{"formula": "In4N8Sc3Y", "sg": "No. 156", "case": "(11-20)-plane biaxial strain: -2%", "xc": "DFT (PBEsol)", "E_strain [meV atom⁻¹]": 5.584, "average in-plane stress (tensile positive) [GPa]": -2.682}
{"formula": "NbNi6Ta", "sg": "No. 25", "case": "(100)-plane biaxial strain: -1.5%", "xc": "SevenNet-l3i5 (machine-learned potential)", "E_strain [meV atom⁻¹]": 5.849, "average in-plane stress (tensile positive) [GPa]": -5.217}
{"formula": "C14 Laves phase Fe2Ti", "sg": "No. 194", "case": "uniaxial [11-20] strain of +2%", "xc": "MACE-MPA-0 (machine-learned potential)", "E_strain [meV atom⁻¹]": 2.871, "σ_uniaxial (tensile > 0) [GPa]": 3.602}
{"formula": "SSeSn", "sg": "No. 10", "case": "+3% uniaxial deformation along [001], cell otherwise fixed", "xc": "PBE+D3", "E_strain [meV atom⁻¹]": 7.111, "σ_uniaxial (tensile > 0) [GPa]": 2.987}